| formula | system | theory | remark | result |
|---|---|---|---|---|
| slab model of the orthorhombic Pca21 Hf0.5Zr0.5O2 (101) surface (free-standing, 3 cation layers) | c-axis bulk polarization, alternating hafnium and zirconium planes, uncovered surfaces, face polarity assigned as cut | r²SCAN+rVV10 | this method missed its lab check; the film left that phase as it relaxed, and what it became depends on the search | Δd_1,2/d_bulk (cation layers counted from the positive-polarization face) -9.2 %; Δd_2,3/d_bulk (cation layers counted from the positive-polarization face) -8.4 % |
| unsupported 3-cation-layer slab model of the brookite TiO2 (010) surface | Miller indices referred to a 9.2 × 5.4 × 5.1 Å cell, clean surface | r²SCAN+rVV10 | this method missed its lab check | interlayer relaxation between cation layers 1 and 2 relative to the bulk (numbered from the surface, averaged over both faces) -1.3 % |